First-principles data

Task: estimate the RPBE result for CdSiPSb [R3m].
Answer: density of states within about 0.2 eV of the Fermi energy 0.600 states/eV per atom and ⟨v_F⟩ 3.676 10⁵ m/s

Q: What does vdW-DF2 give for Be4CuAl [F-43m] (-3% biaxial strain in the (110) plane)?
A: The density of states within about 0.2 eV of the Fermi energy is 0.134 states/eV per atom.

Q: What does revPBE give for GaAlNAs [Pmm2]?
A: The density of states within about 0.2 eV of the Fermi energy is 0.153 states/eV per atom and the ⟨v_F⟩ is 4.570 10⁵ m/s.

Q: What does AM05 give for ThSbSe [P4/nmm] (remark: doubtful)?
A: The density of states within about 0.2 eV of the Fermi energy is 0.430 states/eV per atom.

Q: What does DFT-PBE give for HfAu2 [I4/mmm]?
A: The density of states within about 0.2 eV of the Fermi energy is 0.514 states/eV per atom and the ⟨v_F⟩ is 3.068 10⁵ m/s.

Task: estimate the r2SCAN+rVV10 result for NbS2 [P-3m1].
Answer: density of states within about 0.2 eV of the Fermi energy 0.598 states/eV per atom and ⟨v_F⟩ 4.505 10⁵ m/s

Q: What does DFT-PBEsol give for TiAs [P63/mmc]?
A: The density of states within about 0.2 eV of the Fermi energy is 0.454 states/eV per atom.

Task: estimate the DFT-PBE result for MnCoNiAl [P4mm].
Answer: density of states within about 0.2 eV of the Fermi energy 0.482 states/eV per atom, spin polarisation near the Fermi level 31.69 % and maximum spin magnetic moment on a single atom 3.089 μ_B

Q: What does DFT-PBE give for L12 HfAl3?
A: The density of states within about 0.2 eV of the Fermi energy is 0.458 states/eV per atom.

Q: What does DFT-PBE give for Ni3IrGe2Si2 [I4mm]?
A: The density of states within about 0.2 eV of the Fermi energy is 0.237 states/eV per atom.

Task: estimate the LAK result for TiNiSi4 [R-3m].
Answer: density of states within about 0.2 eV of the Fermi energy 0.302 states/eV per atom

Task: estimate the PBE+D3(BJ) result for Hf2ZrS5Te [P3m1] (+2.4% biaxial strain in the (0001) plane) (remark: doubtful).
Answer: density of states within about 0.2 eV of the Fermi energy 0.135 states/eV per atom

Task: estimate the DFT (LDA) result for BiI2 [I4/mmm].
Answer: density of states within about 0.2 eV of the Fermi energy 0.584 states/eV per atom and ⟨v_F⟩ 5.344 10⁵ m/s

Task: estimate the DFT (r2SCAN) result for TiCuAl2 [Imm2].
Answer: density of states within about 0.2 eV of the Fermi energy 0.498 states/eV per atom, ⟨v_F⟩ 4.351 10⁵ m/s, spin polarisation near the Fermi level 2.83 % and maximum spin magnetic moment on a single atom 0.800 μ_B

Q: What does PBE+D3(BJ) give for AgInOSe [Pmm2] (under 2 GPa pressure)?
A: The density of states within about 0.2 eV of the Fermi energy is 0.322 states/eV per atom.

Q: What does DFT-PBEsol give for TaNb2P3 [I4/mmm] (at 4 GPa)?
A: The density of states within about 0.2 eV of the Fermi energy is 0.731 states/eV per atom.